First-principles data

PBEsol run on ordered Ga0.75Al0.25As [Pmm2, no. 25] finished: first-shell Ga bond distance (max.) = 2.456 Å